DFT (r2SCAN) run on orthorhombic TiW3 (space group Immm), (013)-oriented surface finished: surface energy = 3.44 J/m2
r2SCAN+rVV10 run on NbRhGe (space group F-43m), (111) surface (remark: may be polar) finished: surface energy = 2.43 J/m2
DFT (r2SCAN) run on cubic Cr2GaTe4 (space group Fd-3m), (211)-oriented surface finished: surface energy = 0.45 J/m2
DFT-PBEsol run on CoGa4N5 (space group P3m1), (0001) surface, no spin finished: surface energy = 1.25 J/m2
DFT (r2SCAN) run on cubic calcium indate (space group Fd-3m), (210)-oriented surface (remark: may be polar) finished: surface energy = 1.47 J/m2
r2SCAN+rVV10 run on orthorhombic Cs3TaTe4 (space group Pnma), (010)-oriented surface finished: surface energy = 0.22 J/m2
DFT (r2SCAN) run on monoclinic K2PrS4Sb (space group C2), (31-1)-oriented surface finished: surface energy = 0.38 J/m2
DFT-PBEsol run on hexagonal Ag4BaCd (space group P6/mmm), (10-13)-oriented surface finished: surface energy = 0.69 J/m2
DFT (r2SCAN) run on monoclinic Ag2GeMgS4 (space group Pc), (010)-oriented surface finished: surface energy = 0.36 J/m2
r2SCAN+rVV10 run on spinel MgRh2O4 (space group Fd-3m), (331) surface finished: surface energy = 2.27 J/m2
DFT-PBEsol run on orthorhombic O4TaTi (space group Cmm2), (010)-oriented surface finished: surface energy = 0.60 J/m2
DFT (r2SCAN) run on tetragonal InLiPb2 (space group P4/mmm), (100)-oriented surface finished: surface energy = 0.39 J/m2
DFT (r2SCAN) run on Pr2Co2Al (space group C2/c), (110) surface finished: surface energy = 1.05 J/m2
r2SCAN+U run on tetragonal CrFe2LiO8Rh2 (space group P43212), (100)-oriented surface (remark: may be polar) finished: surface energy = 1.65 J/m2
r2SCAN+rVV10 run on K4Sn2Sb2BrCl (space group R3m), (10-14) surface (remark: may be polar) finished: surface energy = 0.45 J/m2
r2SCAN+rVV10 run on rhombohedral AsGa3Se3 (space group R3m), (02-21)-oriented surface finished: surface energy = 0.68 J/m2
DFT (r2SCAN) run on tetragonal ReSiTc2 (space group P4/mmm), (110)-oriented surface finished: surface energy = 2.63 J/m2
DFT (r2SCAN) run on ordered inverse spinel magnesium gallate (space group P4122), (001)-oriented surface (remark: may be polar) finished: surface energy = 2.25 J/m2
r2SCAN+rVV10 run on monoclinic Cs2GeMgTe4 (space group C2/c), (100)-oriented surface finished: surface energy = 0.30 J/m2
DFT (r2SCAN) run on monoclinic Ni3Si2 (space group P21/m), (001)-oriented surface, no spin finished: surface energy = 1.87 J/m2
DFT (r2SCAN) run on tetragonal NiSc2Tc (space group P4/mmm), (001)-oriented surface finished: surface energy = 1.76 J/m2
DFT-PBEsol run on tetragonal In22O32SnZn (space group P-42m), (111)-oriented surface finished: surface energy = 0.56 J/m2
DFT (r2SCAN) run on cubic AlIrNb6 (space group Pm-3), (312)-oriented surface finished: surface energy = 2.62 J/m2
DFT (r2SCAN) run on monoclinic O12Y4Zr3 (space group C2/m), (31-1)-oriented surface finished: surface energy = 1.17 J/m2